[RPBE on rescaled r²SCAN geometries] Cu in Fm-3m, No. 225, free-standing (110) slab, 1.14 nm thick,, 9 ML, T = 300 K, I ∥ [1-10] (remark: not checked against measurements): ballistic conductance per width = 17.2 G₀/nm, ballistic conductance per cross-sectional area = 1.14 ×10¹⁵ S/m², ratio to the bulk's ballistic conductance per area = 1.02, ratio to the bulk's conductivity (at the same constant relaxation time) = 1.02
[RPBE on rescaled r²SCAN geometries] MoSi2 in I4/mmm, No. 139, free-standing (001) slab, 0.78 nm thick,, atomic layers: 6, termination: Si on Mo (both surfaces), as-cut outer layer spacing: 1.29 Å, adsorbate: H (ordered, top surface), coverage: 9.7 atoms/nm², temperature: 300 K, current direction: [010] (remark: not checked against measurements): ballistic conductance per width = 7.04 G₀/nm, ballistic conductance per cross-sectional area = 0.692 ×10¹⁵ S/m², ratio to the bulk's ballistic conductance per area = 6.20, ratio to the bulk's conductivity (at the same constant relaxation time) = 3.64
[PBEsol + non-self-consistent spin-orbit coupling on rescaled r²SCAN geometries] Ta in Im-3m, No. 229, free-standing (100) slab, 1.16 nm thick,, 7 ML, T = 300 K, I ∥ [011] (remark: not checked against measurements): ballistic conductance per width = 15.4 G₀/nm, ballistic conductance per cross-sectional area = 1.04 ×10¹⁵ S/m², ratio to the bulk's ballistic conductance per area = 0.577, ratio to the bulk's conductivity (at the same constant relaxation time) = 0.432
[RPBE on rescaled r²SCAN geometries] CoSi in P2_13, No. 198, free-standing (111) slab, 0.76 nm thick,, asymmetric slab of 12 atomic layers, Co-terminated top surface cut 0.71 Å above the next Si layer, T = 300 K, transport along [1-21] (remark: not checked against measurements; functionals differ widely on its moments): ballistic conductance per width = 2.65 G₀/nm, ballistic conductance per cross-sectional area = 0.266 ×10¹⁵ S/m², ratio to the bulk's ballistic conductance per area = 3.49, ratio to the bulk's conductivity (at the same constant relaxation time) = 3.03, share of the ballistic conductance in the majority spin channel = 50 %
[PBEsol on rescaled r²SCAN geometries] Mo in Im-3m, free-standing 1.1 nm thick (100) film, 7 atomic layers, 300 K, current along [011] (remark: not checked against measurements; functionals differ widely on its moments): ballistic conductance per width (Fermi level shifted by -0.2 eV) = 11.8 G₀/nm, ballistic conductance per width (Fermi level shifted by -0.1 eV) = 14.4 G₀/nm, ballistic conductance per width (Fermi level shifted by +0.1 eV) = 15.1 G₀/nm, ballistic conductance per width (Fermi level shifted by +0.2 eV) = 14.6 G₀/nm
[RPBE on rescaled r²SCAN geometries] Ir in Fm-3m, No. 225, free-standing (100) slab, 1.16 nm thick,, 6-atomic-layer slab, ordered N adsorption on the top side at a coverage of 6.7 × 10¹⁴ atoms/cm², conduction along [011] at 300 K (remark: not checked against measurements): ballistic conductance per width (Fermi level shifted by -0.2 eV) = 19.2 G₀/nm, ballistic conductance per width (Fermi level shifted by -0.1 eV) = 17.4 G₀/nm, ballistic conductance per width (Fermi level shifted by +0.1 eV) = 18.7 G₀/nm, ballistic conductance per width (Fermi level shifted by +0.2 eV) = 19.1 G₀/nm
[r²SCAN] NbAs in I4_1md, No. 109, free-standing (001) slab, 0.59 nm thick,, 4-atomic-layer asymmetric slab, ordered H adsorption on the Nb-terminated top side at 8.3 × 10¹⁴ atoms/cm², 300 K, conduction along the low-conductance in-plane <100> axis (remark: not checked against measurements; magnetic here, unlike the bulk, perhaps spuriously; functionals differ widely on its moments; very sensitive to the Fermi level): ballistic conductance per width = 2.00 G₀/nm, ballistic conductance per cross-sectional area = 0.263 ×10¹⁵ S/m², ratio to the bulk's ballistic conductance per area = 5.21, ratio to the bulk's conductivity (at the same constant relaxation time) = 3.45, share of the ballistic conductance in the majority spin channel = 41 %, ratio to the clean film's ballistic conductance (along the same crystal direction) = 0.732
[r²SCAN] TiAl in P4/mmm, No. 123, free-standing (110) slab, 0.7 nm thick,, indices of the four-atom cell, 5 atomic layers, both faces Al-terminated, 300 K, current along [001] (remark: not checked against measurements; magnetic here, unlike the bulk, perhaps spuriously; functionals differ widely on its moments): ballistic conductance per width (Fermi level shifted by -0.2 eV) = 4.81 G₀/nm, ballistic conductance per width (Fermi level shifted by -0.1 eV) = 4.59 G₀/nm, ballistic conductance per width (Fermi level shifted by +0.1 eV) = 4.65 G₀/nm, ballistic conductance per width (Fermi level shifted by +0.2 eV) = 5.08 G₀/nm
[r²SCAN] TiSi2 in Fddd, No. 70, free-standing (111) slab, 0.87 nm thick,, [10-1] transport at 300 K, thickness of 14 atomic layers, both outermost layers Si, each 0.28 Å from the subsurface Si layer as cut, lattice parameters ordered a < b < c (remark: not checked against measurements; partly reconstructed from the ideal cut): ballistic conductance per width (Fermi level shifted by -0.2 eV) = 5.00 G₀/nm, ballistic conductance per width (Fermi level shifted by -0.1 eV) = 4.49 G₀/nm, ballistic conductance per width (Fermi level shifted by +0.1 eV) = 4.31 G₀/nm, ballistic conductance per width (Fermi level shifted by +0.2 eV) = 4.14 G₀/nm
[RPBE on rescaled r²SCAN geometries] PtAl in P2_13, No. 198, free-standing (110) slab, 1.72 nm thick,, 30-atomic-layer slab, Al-terminated on both sides, unrelaxed spacing of 0.65 Å to the subsurface Al/Pt layer, T = 300 K, transport along [1-10] (remark: not checked against measurements): ballistic conductance per width (Fermi level shifted by -0.2 eV) = 7.21 G₀/nm, ballistic conductance per width (Fermi level shifted by -0.1 eV) = 7.83 G₀/nm, ballistic conductance per width (Fermi level shifted by +0.1 eV) = 8.35 G₀/nm, ballistic conductance per width (Fermi level shifted by +0.2 eV) = 7.16 G₀/nm
[RPBE on rescaled r²SCAN geometries] Al3Ti in I4/mmm, No. 139, free-standing (001) slab, 1.93 nm thick,, D022 structure, 9 atomic layers, both faces Al-terminated, 300 K, current along [010] (remark: not checked against measurements): ballistic conductance per width (Fermi level shifted by -0.2 eV) = 10.2 G₀/nm, ballistic conductance per width (Fermi level shifted by -0.1 eV) = 9.35 G₀/nm, ballistic conductance per width (Fermi level shifted by +0.1 eV) = 9.42 G₀/nm, ballistic conductance per width (Fermi level shifted by +0.2 eV) = 9.99 G₀/nm
[RPBE on rescaled r²SCAN geometries] Al in Fm-3m, No. 225, free-standing (111) slab, 1.84 nm thick,, 8 ML, T = 300 K, I ∥ [1-21] (remark: not checked against measurements): ballistic conductance per width = 30.3 G₀/nm, ballistic conductance per cross-sectional area = 1.25 ×10¹⁵ S/m², ratio to the bulk's ballistic conductance per area = 0.843, ratio to the bulk's conductivity (at the same constant relaxation time) = 0.694
[RPBE on rescaled r²SCAN geometries] NiSi2 in Fm-3m, No. 225, free-standing (110) slab, 1.71 nm thick,, 9 ML, T = 300 K, I ∥ [001] (remark: not checked against measurements): ballistic conductance per width = 12.2 G₀/nm, ballistic conductance per cross-sectional area = 0.543 ×10¹⁵ S/m², ratio to the bulk's ballistic conductance per area = 0.955, ratio to the bulk's conductivity (at the same constant relaxation time) = 0.754
[RPBE on rescaled r²SCAN geometries] Rh in Fm-3m, free-standing 0.67 nm thick (110) film, 5 atomic layers, with 9.8 F atoms/nm² adsorbed in an ordered layer on the top face, 300 K, current along [001] (remark: not checked against measurements; functionals differ widely on its moments): ballistic conductance per width (Fermi level shifted by -0.2 eV) = 8.47 G₀/nm, ballistic conductance per width (Fermi level shifted by -0.1 eV) = 7.07 G₀/nm, ballistic conductance per width (Fermi level shifted by +0.1 eV) = 8.70 G₀/nm, ballistic conductance per width (Fermi level shifted by +0.2 eV) = 8.70 G₀/nm
[PBEsol + non-self-consistent spin-orbit coupling on rescaled r²SCAN geometries] Au in Fm-3m, No. 225, free-standing (110) slab, 0.44 nm thick,, 3 ML, T = 300 K, I ∥ [001] (remark: not checked against measurements): ballistic conductance per width (Fermi level shifted by -0.2 eV) = 4.26 G₀/nm, ballistic conductance per width (Fermi level shifted by -0.1 eV) = 4.47 G₀/nm, ballistic conductance per width (Fermi level shifted by +0.1 eV) = 4.78 G₀/nm, ballistic conductance per width (Fermi level shifted by +0.2 eV) = 4.90 G₀/nm
[GGA-PBEsol] Pt in Fm-3m, No. 225, free-standing (111) slab, 1.13 nm thick,, 5 ML, T = 300 K, I ∥ [1-21] (remark: not checked against measurements): ballistic conductance per width = 27.4 G₀/nm, ballistic conductance per cross-sectional area = 1.88 ×10¹⁵ S/m², ratio to the bulk's ballistic conductance per area = 0.867, ratio to the bulk's conductivity (at the same constant relaxation time) = 0.699